vdW-DF2 predicts that TaS2 in R-3m has a DOS within ~0.2 eV of EF of 0.510 states/eV per atom.

DFT-PBEsol gives a neutral C vacancy (VC) in rhombohedral CNNbTi in R3m, No. 160 (28 atoms per supercell) an average nearest-neighbor outward relaxation at the defect site of 0.122 angstrom and a maximum host-atom displacement of 0.154 angstrom.

WC gives the (11-20) surface of In in R-3m (9.0 Å film) (remark: doubtful: it includes the strain energy of another functional's geometry) a specific surface energy of 0.45 J/m^2. Experiment gives In (I4/mmm) a mean surface energy of 0.674 J/m² (high temperature, near melting point).

DFT-PBEsol predicts that the (110) surface of Zr2CN in P4/mmm (6.9 Å film) has a DOS within ~0.2 eV of EF of 0.270 states/eV per atom.

vdW-DF-C09 gives the (10-10) surface of ReRu in R-3m (3.9 Å film) (remark: doubtful: it includes the strain energy of another functional's geometry) a specific surface energy of 3.82 J/m^2.

DFT-PBE predicts that a neutral N vacancy (VN) (next to 1 Ge and 2 Zr) in rhombohedral Ge3N8Zr3 in R3, No. 146 (28 atoms per supercell) has a theoretical width of the largest electronic gap close to EF of 0.974 eV and a theoretical ε(lowest unoccupied) − ε(highest occupied) of 0.146 eV.

SevenNet-l3i5 (machine-learned potential) gives the (001) facet of cubic GaS8V4 in F-43m, No. 216 (slab thickness = 14.6 Å) a specific surface energy of 0.28 J/m^2.

DFT-r2SCAN gives the (100) facet of monoclinic Co2GeSi in P2_1, No. 4 (slab thickness = 8.9 Å) a WF of 4.57 eV.

DFT-PBE gives orthorhombic Hf3O8W in Cmmm, No. 65 a length of lattice vector a of 6.823 angstrom, a cell length b of 6.905 angstrom, a unit cell dimension c of 6.342 angstrom, a ρ of 9.418 g/cc, a mean NN distance of 2.055 angstrom and a shortest nearest-neighbor distance of 2.024 angstrom.

DFT-PBE gives TaNbO5 in P2/m (remark: doubtful: it includes the strain energy of another functional's geometry) an E_f of -2.79 eV atom⁻¹.

DFT (LDA) gives a sheet of hexagonal Ga2SSe in P6_3mc, No. 186 (1-layer-thick film) an electron band mass of 0.18 m_e.

DFT-r2SCAN predicts that cubic CGe3Si4 in P-43m, No. 215 has a DOS within ~0.4 eV of EF of 0.060 states/eV per atom.

DFT-PBEsol predicts that a (110) film of mercuric telluride (≈12-Å-thick layer) has an EA of 4.45 eV.

DFT-PBE gives the (100) facet of orthorhombic CN4Si2 in Aea2, No. 41 (slab thickness = 13.8 Å) an IP of 6.58 eV.

rev-vdW-DF2 gives the (100) facet of monoclinic Mo3W in C2/m, No. 12 (slab thickness = 8.9 Å) (remark: doubtful: it includes the strain energy of another functional's geometry) a specific surface energy of 3.32 J/m^2.

DFT-PBE predicts that a neutral Sb vacancy (VSb) in rhombohedral AlBNSb in R3m, No. 160 (28 atoms per supercell) has a DOS within ~0.4 eV of EF of 0.110 states/eV per atom.